Computed values

| crystal | space group | case | functional | result |
|---|---|---|---|---|
| SrNbNO2 | I4cm | +0.5% uniaxial strain along [110] | SevenNet-l3i5+D3(BJ) (machine-learned potential) | volume 13.5 Å³/atom |
| gahnite (ZnAl2O4) | - | -1.5% uniaxial strain along [110] | TPSSh | calculated band gap 5.19 eV |
| Sc2SnO2 | I4/mmm | - | MACE-MPA-0 (machine-learned potential) | volume 17.4 Å³/atom |
| ordered SrAuP0.5Sb0.5 | Amm2 | - | rev-vdW-DF2 | volume 26.1 Å³/atom |
| MgRhZn | Pm | - | PBEsol | phonon-limited resistivity at 300 K 9.0 μΩ cm |
| Zn5Ga2S8 | I-4m2 | - | PET-OMat-S (machine-learned potential) | energy of formation -0.76 eV/atom |
| K4H3Br | Pmmm | - | PBEsol | bulk modulus 15 GPa |
| Zr3S2Se2Te2 | P3m1 | - | r2SCAN+D3(BJ) | energy of formation -1.50 eV/atom |
| TiAuIn2 | P4/mmm | - | vdW-DF3-opt1 | volume 18.9 Å³/atom |
| OsTlCl6 | R-3m | - | PBEsol | elastic Debye temperature 116.9 K |
| HgAlSBr | Cm | - | DD-r2SCANH | calculated band gap 2.75 eV |
| In4GaNAs4 | I-4 | - | r2SCANh | volume 23.9 Å³/atom |